Computed values

Calculations on BaS2 (C2/c) with MACE-MPA-0 (machine-learned potential) yield a compression modulus of 34 GPa. With PBEsol, we obtain for Cs2ClBr (R-3m) a compression modulus of 14 GPa. Calculations on c-BN with PBEsol yield a compression modulus of 387 GPa. As measured, it has a bulk modulus of 387 GPa (cubic). Calculations on RuP2 (Pnnm) (in the RuAs2 lattice) with PBE yield a compression modulus of 78 GPa.